DFT results

formula; system; method; remark; mean tilt of the tails from the surface normal [degrees]
clean MgO(100) surface; ordered monolayer of the thiol C6H6S (R-SH → RS* + H*, R = phenyl, H* on a surface anion), 2-molecule cell, 3.79 molecules/nm²; rev-vdW-DF2; "this kind of calculation missed its lab check; such tilts were far too large; protons moved, so the layer isn't quite the equation's product"; 46
bare monoclinic ZrO2(001); ordered monolayer of the phosphonic acid C12H27O3P (R-PO(OH)2 → RPO3H* + H*, R = dodecyl, H* on a surface anion), 2.48 molecules per nm², 2 per cell; rev-vdW-DF2; "this kind of calculation missed its lab check; such tilts were far too large; protons moved, so the layer isn't quite the equation's product; includes a rearrangement of the surface"; 65.5